According to r2SCAN, the (Ga_Si–Na_i) defect complex in alpha-quartz SiO2 (P3221, no. 154) (charge state 0) (remark: such values missed their lab check) has a Si 2p E_B(defective) − E_B(pristine) in the initial-state picture for an atom 4.1 Å from the defect centre of 0.42 eV and a Si 2p E_B(defective) − E_B(pristine) in the initial-state picture for an atom 4.2 Å from the defect centre of 0.43 eV.
At the r2SCAN level, Be on C's site in 4H-SiC (P63mc) (4H polytype, charge +2, on the C site with 4 Si at 1.89 Å) (remark: such values missed their lab check; the frozen core may make Si's shifts 10 to 20% too large) shows an initial-state Si 2p core-level shift (CLS, binding-energy scale) from the perfect lattice for one atom in the shell 1.9 Å from the defect center, ranked 3rd of the shell's 3 site classes by decreasing value of 1.07 eV, an initial-state Si 2p core-level shift (ΔBE) from pristine bulk for one atom in the shell 1.9 Å from the defect center, ranked 2nd of the shell's 3 site classes by decreasing value of 1.21 eV, an initial-state Si 2p ΔBE referenced to the defect-free host (1 atom, distance to defect center 1.9 Å, algebraic maximum over 3 nonequivalent sites at that distance) of 1.32 eV, a Si 2p E_B(defective) − E_B(pristine) in the initial-state picture for an atom 2.8 Å from the defect centre of 0.64 eV, an initial-state E_B(defective) − E_B(pristine) for Si 2p, averaged over 2 atoms 2.9 Å from the defect center of 1.12 eV and a Si 2p E_B(defective) − E_B(pristine) in the initial-state picture for an atom 3.0 Å from the defect centre of 1.18 eV.
At the r2SCAN level, the (In_Si–Ni_i) defect complex in diamond cubic Si (Fd-3m, no. 227) (charge state -1) (remark: such values missed their lab check; one k-point can split like atoms by about 0.3 eV; the frozen core may make Si's shifts 10 to 20% too large) shows an initial-state E_B(defective) − E_B(pristine) for Si 2p, averaged over 3 atoms 2.5 Å from the defect center of -0.75 eV, an initial-state E_B(defective) − E_B(pristine) for Si 2p, averaged over 3 atoms 2.8 Å from the defect center of -0.27 eV, an initial-state E_B(defective) − E_B(pristine) for Si 2p, averaged over 3 atoms 3.2 Å from the defect center of -0.18 eV, a Si 2p E_B(defective) − E_B(pristine) in the initial-state picture for an atom 4.1 Å from the defect centre of -0.69 eV, an initial-state E_B(defective) − E_B(pristine) for Si 2p, averaged over 4 atoms 4.2 Å from the defect center of -0.33 eV and an initial-state E_B(defective) − E_B(pristine) for Si 2p, averaged over 3 atoms 5.2 Å from the defect center of -0.20 eV.